Computed values

the Tl recoil in InSb under −2.5% strain was studied in PBEsol with the dimer method, where its energy barrier for return equals 0.995 eV. Within PBEsol with the dimer method, Cd knocked out of InP at −2.5% strain is found to have an energy barrier for return of 0.516 eV. the Cd recoil in GaSb under −1.5% strain was studied in PBEsol with the dimer method, where its energy barrier for return equals 0.179 eV. Within PBEsol with the dimer method, Al knocked out of AlAs at −0.3% strain is found to have an energy barrier for return of 0.555 eV. the Ge recoil in SiC under −2.5% strain was studied in PBEsol with the dimer method, where its energy barrier for return equals 0.795 eV.